Computed values

adsorbate-free Al(111), band of the bend of CH bonded to two C (the 5th highest in wavenumber of 6 such; 3 modes per cell) at the reacting site after the step RuCp2 → Ru(C5H5)* + C5H5*, A_cell = 1.1 nm² | r²SCAN+rVV10 (remark: not checked against measurements; the product may have lower forms) | infrared intensity per cell for polarization perpendicular to the surface: 1.8 km/mol